First-principles data

[GGA-PBEsol] Mg-doped wurtzite Al0.67Sc0.33N with 12.5% cation substitution and compensating N vacancies on 4.17% of N sites, stress-free, one quasi-random Al26Sc16Mg6N46 cell (remark: the same calculation in r2SCAN+rVV10 missed its lab check): high-frequency dielectric constant perpendicular to the c axis = 5.55, ion-clamped dielectric constant parallel to c = 6.10
[DFT-LDA] wurtzite GaN with Sc on 8.33% of the cation sites, (0001) film at -1% biaxial strain, one quasi-random Ga44Sc4N48 cell (remark: the same calculation in r2SCAN+rVV10 missed its lab check): high-frequency dielectric constant perpendicular to the c axis = 5.72, ion-clamped dielectric constant parallel to c = 5.96
[r2SCAN meta-GGA] wurtzite-type AlN with calcium substituted on 8.33% and silicon on 8.33% of the cation sites, stress-free, one quasi-random Al40Ca4Si4N48 cell (remark: the same calculation in r2SCAN+rVV10 missed its lab check): high-frequency dielectric constant perpendicular to the c axis = 4.34, ion-clamped dielectric constant parallel to c = 4.51
[r²SCAN+rVV10] wurtzite-type GaN with calcium substituted on 8.33% and germanium on 8.33% of the cation sites, stress-free, one quasi-random Ga40Ca4Ge4N48 cell (remark: this method missed its lab check): high-frequency dielectric constant perpendicular to the c axis = 5.53, ion-clamped dielectric constant parallel to c = 5.67
[r²SCAN+rVV10] wurtzite-type AlN with calcium substituted on 8.33% and hafnium on 8.33% of the cation sites, (0001) film at +1% biaxial strain, one quasi-random Al40Ca4Hf4N48 cell (remark: this method missed its lab check): high-frequency dielectric constant perpendicular to the c axis = 4.62, ion-clamped dielectric constant parallel to c = 4.84
[r2SCAN meta-GGA] wurtzite-type Al0.67Sc0.33N with calcium substituted on 2.08% and hafnium on 2.08% of the cation sites, stress-free, one quasi-random Al30Sc16HfCaN48 cell (remark: the same calculation in r2SCAN+rVV10 missed its lab check): high-frequency dielectric constant perpendicular to the c axis = 5.03, ion-clamped dielectric constant parallel to c = 5.27
[DFT-LDA] In-substituted wurtzite Al0.83Sc0.17N (2.08% cation-site substitution), stress-free, one quasi-random Al39Sc8InN48 cell (remark: the same calculation in r2SCAN+rVV10 missed its lab check): high-frequency dielectric constant perpendicular to the c axis = 4.97, ion-clamped dielectric constant parallel to c = 5.22
[r2SCAN meta-GGA] wurtzite Al0.67Sc0.33N with Be on 2.08% of the cation sites and O on 2.08% of the anion sites, stress-free, one quasi-random Al31Sc16BeN47O cell (remark: the same calculation in r2SCAN+rVV10 missed its lab check): high-frequency dielectric constant perpendicular to the c axis = 4.91, ion-clamped dielectric constant parallel to c = 5.15
[r2SCAN meta-GGA] wurtzite GaN with O on 6.25% of the anion sites and compensating vacancies on 2.08% of the cation sites, stress-free, Ga47N45O3 cell (remark: the same calculation in r2SCAN+rVV10 missed its lab check): high-frequency dielectric constant perpendicular to the c axis = 5.24, ion-clamped dielectric constant parallel to c = 5.38
[DFT-LDA] B-substituted wurtzite GaN (16.7% cation-site substitution), (0001) film at -2% biaxial strain, one quasi-random Ga40B8N48 cell (remark: the same calculation in r2SCAN+rVV10 missed its lab check): high-frequency dielectric constant perpendicular to the c axis = 5.47, ion-clamped dielectric constant parallel to c = 5.94
[r²SCAN+rVV10] wurtzite-type AlN with magnesium substituted on 25% and tantalum on 12.5% of the cation sites, (0001) film at +2% biaxial strain, one quasi-random Al30Mg12Ta6N48 cell (remark: this method missed its lab check): high-frequency dielectric constant perpendicular to the c axis = 4.79, ion-clamped dielectric constant parallel to c = 5.16
[r²SCAN+rVV10] wurtzite AlN with Mg on 8.33% of the cation sites and Si on 8.33% of the cation sites, stress-free, one quasi-random Al40Mg4Si4N48 cell (remark: this method missed its lab check): high-frequency dielectric constant perpendicular to the c axis = 4.22, ion-clamped dielectric constant parallel to c = 4.42
[GGA-PBEsol] Sc-substituted wurtzite GaN (16.7% cation-site substitution), (0001) film at -1% biaxial strain, one quasi-random Ga40Sc8N48 cell (remark: the same calculation in r2SCAN+rVV10 missed its lab check): high-frequency dielectric constant perpendicular to the c axis = 6.00, ion-clamped dielectric constant parallel to c = 6.23
[DFT-LDA] wurtzite-type AlN with beryllium substituted on 8.33% and titanium on 8.33% of the cation sites, stress-free, one quasi-random Al40Be4Ti4N48 cell (remark: the same calculation in r2SCAN+rVV10 missed its lab check): high-frequency dielectric constant perpendicular to the c axis = 4.94, ion-clamped dielectric constant parallel to c = 5.37
[r²SCAN+rVV10] wurtzite-type AlN with calcium substituted on 8.33% and titanium on 8.33% of the cation sites, (0001) film at 0% biaxial strain, one quasi-random Al40Ca4Ti4N48 cell (remark: this method missed its lab check): high-frequency dielectric constant perpendicular to the c axis = 4.72, ion-clamped dielectric constant parallel to c = 4.99
[HSE06 hybrid DFT] wurtzite-type Al0.75Sc0.25N with calcium substituted on 4.17% and hafnium on 4.17% of the cation sites, stress-free, one quasi-random Al32Sc12Hf2Ca2N48 cell (remark: the same calculation in r2SCAN+rVV10 missed its lab check): high-frequency dielectric constant perpendicular to the c axis = 4.74, ion-clamped dielectric constant parallel to c = 4.95
[DFT-LDA] Y-substituted wurtzite Al0.75Sc0.25N (8.33% cation-site substitution), stress-free, one quasi-random Al32Sc12Y4N48 cell (remark: the same calculation in r2SCAN+rVV10 missed its lab check): high-frequency dielectric constant perpendicular to the c axis = 5.44, ion-clamped dielectric constant parallel to c = 5.68
[HSE06 hybrid DFT] Sb-substituted wurtzite AlN (33.3% cation-site substitution), stress-free, one quasi-random Al32Sb16N48 cell (remark: the same calculation in r2SCAN+rVV10 missed its lab check): high-frequency dielectric constant perpendicular to the c axis = 7.71, ion-clamped dielectric constant parallel to c = 7.27
[HSE06 hybrid DFT] In-substituted wurtzite GaN (25% cation-site substitution), stress-free, one quasi-random Ga36In12N48 cell (remark: the same calculation in r2SCAN+rVV10 missed its lab check): high-frequency dielectric constant perpendicular to the c axis = 5.46, ion-clamped dielectric constant parallel to c = 5.61
[GGA-PBEsol] w-GaN with 18.8% Ti and 6.25% compensating vacancies on the cation sublattice, stress-free, one quasi-random Ga36Ti9N48 cell (remark: the same calculation in r2SCAN+rVV10 missed its lab check): high-frequency dielectric constant perpendicular to the c axis = 6.27, ion-clamped dielectric constant parallel to c = 6.54
[r2SCAN meta-GGA] wurtzite-type GaN with beryllium substituted on 12.5% and silicon on 12.5% of the cation sites, stress-free, one quasi-random Ga36Be6Si6N48 cell (remark: the same calculation in r2SCAN+rVV10 missed its lab check): high-frequency dielectric constant perpendicular to the c axis = 5.14, ion-clamped dielectric constant parallel to c = 5.32
[DFT-LDA] Mg-substituted wurtzite ZnO (4.17% cation-site substitution), stress-free, one quasi-random Zn46Mg2O48 cell (remark: the same calculation in r2SCAN+rVV10 missed its lab check): high-frequency dielectric constant perpendicular to the c axis = 4.87, ion-clamped dielectric constant parallel to c = 4.93
[r²SCAN+rVV10] wurtzite GaN with Lu on 8.33% of the cation sites, (0001) film at -2% biaxial strain, one quasi-random Ga44Lu4N48 cell (remark: this method missed its lab check): high-frequency dielectric constant perpendicular to the c axis = 5.41, ion-clamped dielectric constant parallel to c = 5.70
[HSE06 hybrid DFT] wurtzite-type AlN with strontium substituted on 12.5% and silicon on 12.5% of the cation sites, stress-free, one quasi-random Al36Sr6Si6N48 cell (remark: the same calculation in r2SCAN+rVV10 missed its lab check): high-frequency dielectric constant perpendicular to the c axis = 4.44, ion-clamped dielectric constant parallel to c = 4.52
[HSE06 hybrid DFT] Sc-substituted wurtzite GaN (8.33% cation-site substitution), stress-free, one quasi-random Ga44Sc4N48 cell (remark: the same calculation in r2SCAN+rVV10 missed its lab check): high-frequency dielectric constant perpendicular to the c axis = 5.17, ion-clamped dielectric constant parallel to c = 5.31
[r2SCAN meta-GGA] wurtzite AlN with Mg on 8.33% of the cation sites and Si on 8.33% of the cation sites, (0001) film at -1% biaxial strain, one quasi-random Al40Mg4Si4N48 cell (remark: the same calculation in r2SCAN+rVV10 missed its lab check): high-frequency dielectric constant perpendicular to the c axis = 4.18, ion-clamped dielectric constant parallel to c = 4.40
[r²SCAN+rVV10] wurtzite-type GaN with strontium substituted on 12.5% and zirconium on 12.5% of the cation sites, stress-free, one quasi-random Ga36Sr6Zr6N48 cell (remark: this method missed its lab check): high-frequency dielectric constant perpendicular to the c axis = 6.04, ion-clamped dielectric constant parallel to c = 6.16
[GGA-PBEsol] wurtzite AlN with Zn on 8.33% of the cation sites and Zr on 8.33% of the cation sites, (0001) film at +3% biaxial strain, one quasi-random Al40Zn4Zr4N48 cell (remark: the same calculation in r2SCAN+rVV10 missed its lab check): high-frequency dielectric constant perpendicular to the c axis = 5.20, ion-clamped dielectric constant parallel to c = 5.52
[GGA-PBEsol] La-substituted wurtzite GaN (8.33% cation-site substitution), (0001) film at -3% biaxial strain, one quasi-random Ga44La4N48 cell (remark: the same calculation in r2SCAN+rVV10 missed its lab check): high-frequency dielectric constant perpendicular to the c axis = 6.17, ion-clamped dielectric constant parallel to c = 6.58
[GGA-PBEsol] wurtzite GaN with Li on 8.33% of the cation sites and P on 8.33% of the cation sites, stress-free, one quasi-random Ga40Li4P4N48 cell (remark: the same calculation in r2SCAN+rVV10 missed its lab check): high-frequency dielectric constant perpendicular to the c axis = 5.92, ion-clamped dielectric constant parallel to c = 6.17
[HSE06 hybrid DFT] wurtzite-type AlN with lithium substituted on 4.17% and titanium on 8.33% of the cation sites, stress-free, one quasi-random Al42Ti4Li2N48 cell (remark: the same calculation in r2SCAN+rVV10 missed its lab check): high-frequency dielectric constant perpendicular to the c axis = 4.43, ion-clamped dielectric constant parallel to c = 4.65
[GGA-PBEsol] In-substituted wurtzite GaN (16.7% cation-site substitution), (0001) film at +3% biaxial strain, one quasi-random Ga40In8N48 cell (remark: the same calculation in r2SCAN+rVV10 missed its lab check): high-frequency dielectric constant perpendicular to the c axis = 6.69, ion-clamped dielectric constant parallel to c = 6.71